| formula | space group | system | theory | remark | result |
|---|---|---|---|---|---|
| ordered Ta0.5Nb0.5Ru | P4mm | - | r2SCAN | doubtful: the average over energy may be far from the value at the Fermi level itself, and can even change the other way | density of states within about 0.4 eV of the Fermi level 0.760 states/eV per atom |
| PbTiO2S | P4/mmm | - | LDA | - | calculated band gap 0.00 eV |
| Pb2ZnCl6 | I4/mmm | - | LDA | - | formation energy -1.20 eV/atom |
| Al2Ag3In3 | P-6m2 | on the lattice of Mg2Ag3In3 | PBE | - | density of states within about 0.2 eV of the Fermi level 0.422 states/eV per atom |
| Tl2CO3 | C2/m | - | HSE06@PBE | - | calculated band gap 3.72 eV |
| HfPtSe4 | P2/m | - | rVV10 | - | lowest optical phonon at the zone centre (negative if imaginary) -74.53 cm⁻¹ |
| Sb2SeTe2 | - | sheet, +3% uniaxial strain along a shortest lattice vector, other dimensions held | r2SCAN | - | electron affinity 4.62 eV |
| CoPtPd2Ni4 | P4mm | - | PBEsol | - | density of states within about 0.2 eV of the Fermi level 1.422 states/eV per atom; spin polarisation near the Fermi level -61.65 %; largest spin moment on one atom 1.901 μB |
| ordered In0.5Ga0.5P0.5As0.5 | R3m | ε_biax = -1.2% in the (0001) plane | LDA | - | lowest optical phonon at the zone centre (negative if imaginary) 52.58 cm⁻¹ |
| KCaZrNbO6 | F-43m | - | SevenNet-l3i5 (machine-learned potential) | without LO-TO splitting | highest zone-center phonon frequency 865 cm-1 |
| NiCu | Pm-3m | - | WC | - | net magnetic moment 0.01 μB/atom |
| Au3Cu3Sn2 | Pmm2 | - | vdW-DF-C09 | - | density of states within about 0.2 eV of the Fermi level 0.274 states/eV per atom |